Q: What does r²SCAN+rVV10 give for Ca-Hf co-doped wurtzite Al<sub>0.67</sub>Sc<sub>0.33</sub>N with 2.08% Ca and 2.08% Hf on the cation sites (stress-free, one quasi-random Al30Sc16HfCaN48 cell) (remark: this method missed its lab check)?
A: The optical permittivity perpendicular to c is 5.05 and the optical permittivity along c is 5.30.

Task: estimate the CCSD(T)//ωB97X-D3(BJ) result for the gas-phase dissociative electron attachment e⁻ + MoMeCl3 → MoMeCl2⁻ + Cl (remark: not checked against measurements).
Answer: thermochemical threshold energy at 0 K 1.58 eV

Q: What does optB88-vdW//r²SCAN+rVV10 give for the reaction O-H* + HfCp2Cl2 → O-Hf(C5H5)Cl2* + CpH (HfCp2Cl2 = dichlorobis(cyclopentadienyl)hafnium) at a full inhibitor layer of acetylacetone (enol) (bound by Hacac + OH* → C5H7O2* + H2O; 3.3 per nm²), less one molecule per cell, on OH-terminated amorphous HfO<sub>2</sub> (6.7 OH nm⁻²) (1.19 nm² cell) (remark: not checked against measurements; from a constrained structure, not a true saddle; one patch of a glass that a learned potential made)?
A: The transition-state energy (relative to the separated reactants) is 1.62 eV, the activation barrier (from the adsorbed state) is 2.47 eV and the shift of the transition-state energy by the inhibitor (inhibited less uninhibited surface, each at its best site) is 2.36 eV.

Task: estimate the ωB97M-V//ωB97X-D3(BJ) result for gaseous GaH2Ph (name: dihydrido(phenyl)gallium).
Answer: change in the cation's energy on relaxing from the neutral's geometry -0.26 eV and change in the anion's energy on relaxing from the neutral's geometry -0.10 eV

Task: estimate the transition-state theory on optB88-vdW//r²SCAN+rVV10 result for the reaction PH2(tBu) → C4H10P* + H* (by P-H scission, with the H going to the surface's O; PH2(tBu) = (tert-butyl)phosphine) on OH-terminated amorphous Al<sub>2</sub>O<sub>3</sub> (7.2 OH nm⁻²) (1.11 nm² cell, gas at 10 Pa) (remark: r2SCAN+rVV10 missed its lab check on sticking probabilities; a lower path may exist; one patch of a glass that a learned potential made; the slab has a lower form).
Answer: Arrhenius activation energy of the reaction from the adsorbed state (250 °C) 1.70 eV, log10 of the rate constant of the reaction from the adsorbed state in s⁻¹ (250 °C) -3.3, log10 of the reverse rate constant in s⁻¹ (250 °C) 8.4 and log10 of the forward rate per site in s⁻¹, ignoring the reverse reaction (250 °C) -7.4

Q: What does harmonic transition-state theory on RPBE//rev-vdW-DF2 give for the decomposition of Mo(OH)Cl<sub>4</sub>* to MoCl<sub>4</sub>* + OH* on the Si-terminated (10-11) facet of hexagonal-phase MoSi<sub>2</sub> (remark: the surface itself rearranges)?
A: The log10 of the forward rate constant in s⁻¹ (200 °C) is 7.4, the log10 of the forward rate constant in s⁻¹ (300 °C) is 8.5, the log10 of the forward rate constant in s⁻¹ (400 °C) is 9.3 and the log10 of the backward rate constant in s⁻¹ (300 °C, per site at unit coverages) is 5.7.

Q: What does DD-PBE0 on HSE06 geometries give for a substitutional boron impurity at the silicon site in β-trisilicon tetranitride (charge 0, spin 1/2, about Cs symmetry, nucleus: Si with 4 N at 1.73 to 1.76 Å, 3.25 Å from the atom with the most spin, mean of 2 alike)?
A: The net spin on the atom (in its Voronoi cell) is 0.000 electrons.

Q: What does PBEsol on r²SCAN+rVV10 geometries give for a rutile cell of 8 TiO<sub>2</sub> formula units with 1 Ti replaced with Mg and 1 O atom removed (lowest arrangement found, stress-free, space group Cm, the ideal rutile cell's axes a ≤ b) (remark: not checked against measurements)?
A: The mean Born effective charge of O along a is -2.72 e, the mean Born effective charge of O along b is -2.72 e and the mean Born effective charge of O along c is -3.15 e.

Task: estimate the ωB97M-V//ωB97X-D3(BJ) result for dissociative electron attachment to gas-phase GeHBr<sub>2</sub> yielding GeHBr⁻ + Br (remark: not checked against measurements).
Answer: thermochemical threshold energy at 0 K 0.54 eV

Task: estimate the PBEsol (partly with r²SCAN force constants) + T-matrix and Boltzmann transport result for a substitutional arsenic impurity at the boron site in boron nitride [No. 216] (neutral) (remark: the same calculation in r2SCAN missed its lab check; from a small supercell, whose images affect the defect strongly).
Answer: threshold defect concentration (lowering the lattice thermal conductivity at 300 K by 10%) 1.9e+18 cm⁻³ and threshold defect concentration (lowering the lattice thermal conductivity at 300 K by 50%) 3.3e+19 cm⁻³

Task: estimate the rev-vdW-DF2 result for the CH<sub>3</sub>C(CH<sub>3</sub>)N adsorbate on the Ni/Si-terminated NiSi(111) facet.
Answer: net Bader charge on the adsorbate -1.89 e, work function change on adsorption (one adsorbate per 1.16 nm²) -0.35 eV and highest harmonic wavenumber of the adsorbate 3008 cm-1

Q: What does r²SCAN give for a Ga atom (bonded to 4 O at 1.80 to 1.88 Å) in amorphous ternary oxide containing gallium and zinc in a mole ratio of 2 to 1 (defect-free, quenched sample 1) (remark: such values missed their lab check; a learned potential made the glass)?
A: The quadrupole coupling C_Q of ⁷¹Ga is 15.0 MHz and the field-gradient asymmetry η is 0.48.

Q: What does r²SCAN give for tungsten at an interstitial site in cobalt disilicide [No. 225] (remark: not checked against measurements)?
A: The solution energy (against bulk W) is 0.81 eV.

Q: What does PBEsol give for the fcc iridium (111) junction containing 3.5 oxygen atoms per square nanometre at the interface (listed from the bottom up, close-packed rows parallel, the two leads aligned) (remark: the same calculation in r2SCAN missed its lab check; an idealized interface)?
A: The work of separation (at the weakest cut) is 3.99 J/m².

Task: estimate the PBE0-D3(BJ)/SMD//B3LYP-D4 result for the aqueous reaction H2O2 + GeH2(OH)(GeH3) → H2O + GeH(OH)2(GeH3) (undissociated molecules at 1 mol/L in pure water, no explicit solvent) (remark: checked against only a few measurements).
Answer: Gibbs energy of reaction at 25 °C -373.4 kJ/mol

Q: What does r²SCAN ΔSCF on r²SCAN+rVV10 geometries give for a surface Ru atom (bonded to H, 6 Al and 4 Ru, and to C of the adsorbate; level with the adsorbate-free surface's top heavy atom) beside reacted SiMe3(NHSiMe3) (split into C5H16NSi2 (on Ru) and CH3 (on Ru)) on bare RuAl(110) (coverage 1.00 per nm²) (remark: its lab check passed, but had no case like this; other products may be lower)?
A: The core-level Ru 3d5/2 binding-energy shift (relative to the substrate's own line) is 0.15 eV, the initial-state part of the Ru 3d5/2 shift (relative to the substrate's own line) is 0.20 eV and the final-state (screening) part of the Ru 3d5/2 shift (relative to the substrate's own line) is -0.05 eV.

Task: estimate the r²SCAN+rVV10//rev-vdW-DF2 result for the reaction SiO* → O* + Si* on Al/Ir-terminated IrAl(110) (remark: the same calculation in rev-vdW-DF2 missed its lab check; a pose that displaces a surface atom is lower; only an estimate, as no saddle converged).
Answer: activation barrier from the adsorbed reactant 0.57 eV

Task: estimate the r²SCAN result for an O atom (bonded to 3 Ga; 3.81 Å from the defect) at an O vacancy holding one H (charge -1; as H on metal; the missing O was bonded to 2 In, 1 Ga and 1 Zn; nearest metals In at 2.0 Å, In at 2.2 Å, Ga at 2.2 Å, Zn at 2.3 Å and Ga at 3.5 Å) in amorphous multicomponent oxide with In, Ga and Zn cations in a mole ratio of 1:3:2 (remark: such values missed their lab check; a learned potential made the glass; metals trap two of the electrons, and in HSE06 such forms are almost never as stable as charge +1).
Answer: quadrupole coupling C_Q of ¹⁷O 5.51 MHz and field-gradient asymmetry η 0.22

Q: What does HSE06-D3//r²SCAN+rVV10 give for XeF<sub>2</sub> on alpha-cristobalite SiO<sub>2</sub>(101) bearing 4.9 surface Si-CH<sub>3</sub> groups per nm² (coverage 0.61 per nm², reacted: split into XeCH3F (with CH3 from the surface, unbound) and F (on Si), 1 Xe-F bond opened) (remark: not checked against measurements; other products may be lower)?
A: The reactive adsorption energy from the gas (negative if exothermic) is -2.14 eV.

Task: estimate the PBEsol on r²SCAN+rVV10 geometries result for a shorted capacitor of polar (Pca21) HfO2 (001) between IrAl(110) electrodes (8 cation planes thick, CsCl-type IrAl strained to fit the film, abrupt single-domain model, polarization counted from cubic fluorite) (remark: not checked against measurements; sensitive to the k-mesh).
Answer: out-of-plane electric field in the film (negative if it opposes the polarization) 0.1 MV/cm

Q: What does RPBE//r²SCAN+rVV10 give for the reaction GeH4(g) + H* → GeH3* + H2(g) (exchange with a surface group; the molecule's Ge atom gives one of its own H atoms to the leaving group, and takes the surface's) at a surface Si atom on Si(001)-(2×1):H with a single C atom directly beneath the reaction site (2.36 nm² cell) (remark: not checked against measurements)?
A: The activation barrier (from the adsorbed state) is 1.99 eV, the transition-state energy (relative to the separated reactants) is 2.19 eV, the reverse barrier (from the adsorbed products) is 2.11 eV and the overall barrier (largest rise from any state to a later one, desorption included) is 2.19 eV.

Q: What does HSE06 on r²SCAN geometries give for an O atom (bonded to 2 In and 1 Ga; 3.25 Å from the defect) at an O vacancy holding one H (charge +1; as H on metal; the missing O was bonded to 2 In and 1 Zn; nearest metals Zn at 1.8 Å, In at 2.1 Å, In at 2.1 Å, Ga at 3.3 Å and Zn at 3.5 Å) in amorphous InGaZnO<sub>4</sub> cooled from the melt at 3 K/ps (remark: such values missed their lab check; a learned potential made the glass)?
A: The quadrupole coupling C_Q of ¹⁷O is 5.89 MHz.

Q: What does DD-RSH-CAM give for interstitial P in HfZrO4 [P21] (an ordered alloy) (remark: a lower state may be missing; the guest may have taken a host atom's site; this method missed its lab check)?
A: The transition level above valence band (-1/-3) is 4.74 eV and the transition level below conduction band (-1/-3) is 2.01 eV.

Task: estimate the r²SCAN+rVV10 result for Ta3 supported on H-capped Si(111), with a single H atom per top-layer Si atom (lowest form found, including any reaction with the surface) (remark: this method missed its lab check; it reacts with the surface, and a lower structure may well be missing).
Answer: binding energy per atom against isolated adatoms (positive if bound) 1.47 eV, energy per atom relative to the bulk metal 2.10 eV and binding energy per atom against free atoms (positive if bound) 6.21 eV